First-principles data

formula	symmetry	theory	result
Li1 N1 Zn1	P42/mmc	PET-MAD-S 1.6 (machine-learned potential)	relative energy vs. F-43m ordering 98.29 meV atom⁻¹
Al1 Ga1 S3	R-3	PBE	ΔHf -0.78 eV per atom